Computed values

amorphous HfO$_2$ surface with OH at an areal density of 6.7 nm⁻², Cl atom (bonded to Mo, and to Hf of the surface; accepting an H bond from O) of intact adsorbed MoOCl4, coverage 0.84 per nm² / HSE06 ΔSCF on r²SCAN+rVV10 geometries (remark: not checked against measurements; one small patch, and a learned potential made the glass; at best metastable, as a reacted form is lower; a bond of the surface opens) / Cl 2p3/2 binding energy shift relative to Cl bonded to Mo in gas-phase MoOCl$_4$ -2.53 eV
amorphous SiO2 with 4.1 Si-CH3 per nm², Cl atom (bonded to Si of the surface) of reacted Cl2 (split into CH3Cl (with CH3 from the slab, with no bond to the surface) and Cl (on Si)), coverage 0.69 per nm² / HSE06 ΔSCF on r²SCAN+rVV10 geometries (remark: not checked against measurements; one small patch, and a learned potential made the glass; other products may be lower) / Cl 2p3/2 binding energy shift relative to Cl bonded to Cl in gas-phase Cl$_2$ -2.48 eV
(2×2)-O_hcp/Ru(0001) at θ_O = 0.25, Cl atom (in Cl2Si; bonded to Si) of reacted SiHCl3 (split into Cl2Si (on O and Ru), H (on Ru) and Cl (on Ru)), coverage 0.99 per nm² / RPBE ΔSCF on r²SCAN+rVV10 geometries (remark: not checked against measurements; other products may be lower) / Cl 2p3/2 XPS chemical shift referenced to Cl bonded to Si in the free SiHCl$_3$ molecule after addition of the adsorbate-free surface's work function -2.69 eV
pristine am-InGaZnO$_4$ surface, Cl atom (bonded to B, and to Ga of the surface) of intact adsorbed BCl3, coverage 0.86 per nm² / HSE06 ΔSCF on r²SCAN+rVV10 geometries (remark: not checked against measurements; one small patch, and a learned potential made the glass; partly dissociated, with a bond stretched by over 18%; at best metastable, as a reacted form is lower) / Cl 2p3/2 binding energy shift relative to Cl bonded to B in gas-phase BCl$_3$ -1.59 eV
Mo(110) slab with a p(2×1) array of O adatoms in threefold-coordinated hollows (½ monolayer), Cl atom (in Cl4Ta; bonded to Ta, and to Mo of the surface) of reacted TaCl5 (split into Cl4Ta (on Mo and O) and Cl (on Mo)), coverage 0.89 per nm² / RPBE ΔSCF on r²SCAN+rVV10 geometries (remark: not checked against measurements; other products may be lower) / Cl 2p3/2 binding energy plus the adsorbate-free surface's work function, minus the mean 2p3/2 binding energy of the inequivalent Cl atoms bonded to Ta in gaseous TaCl$_5$ -1.98 eV
silicon (100) surface in the 2×1 reconstruction with one chlorine atom bonded to each dimer atom, Cl atom (in Cl2MoO2; bonded to Mo; one of 2 alike) of reacted MoO2Cl2 (turned into Cl3MoO2 (with Cl from the slab, on Si)), coverage 0.85 per nm² / r²SCAN ΔSCF on r²SCAN+rVV10 geometries (remark: not checked against measurements; other products may be lower; less sure, as electrons probably drifted into a level that the hole pulls down) / Cl 2p3/2 binding energy shift relative to Cl bonded to Mo in gas-phase MoO$_2$Cl$_2$ -2.80 eV / final-state contribution to the Cl 2p3/2 core-level shift relative to Cl bonded to Mo in gas-phase MoO$_2$Cl$_2$ -2.30 eV
Ir(111)-(2×2)-O (θ = 1/4, fcc sites), Cl atom (bonded to Ir of the surface) of reacted PCl3 (split into Cl2P (on Ir and O) and Cl (on Ir)), coverage 0.98 per nm² / PBEsol ΔSCF on r²SCAN+rVV10 geometries (remark: not checked against measurements; other products may be lower) / Cl 2p3/2 XPS chemical shift referenced to Cl bonded to P in the free PCl$_3$ molecule after addition of the adsorbate-free surface's work function -3.58 eV
clean (110) surface of RuAl, Cl atom (bonded to Nb) of intact adsorbed NbCl5, coverage 1.00 per nm² / r²SCAN ΔSCF on r²SCAN+rVV10 geometries (remark: not checked against measurements; at best metastable, as a reacted form is lower; a charge-transfer final state, so the main line may lie higher) / Cl 2p3/2 binding energy shift relative to Cl bonded to Nb in gas-phase NbCl$_5$ (2.27 Å from its heavy neighbor), with the adsorbate-free surface's work function added -4.12 eV / final-state (screening) part of the Cl 2p3/2 shift (relative to Cl bonded to Nb in gaseous NbCl5, 2.27 Å from its heavy neighbour, after adding the adsorbate-free surface's work function) -2.02 eV
clean α-Al$_2$O$_3$(0001) surface, Cl atom (in Cl4Mo; bonded to Mo, and to Al of the surface; Cl-Mo 2.55 Å, Cl-surface Al 2.23 Å) of the adsorbed product of the step MoCl5 → MoCl4* + Cl*, coverage 0.73 per nm² / r²SCAN ΔSCF on r²SCAN+rVV10 geometries (remark: not checked against measurements; the product may have lower forms) / Cl 2p3/2 binding energy shift relative to Cl bonded to H in gas-phase HCl -2.73 eV / Cl 2p3/2 XPS shift due to initial-state effects, relative to H-bound Cl in HCl vapor -0.07 eV / final-state contribution to the Cl 2p3/2 core-level shift relative to Cl bonded to H in gas-phase HCl -2.66 eV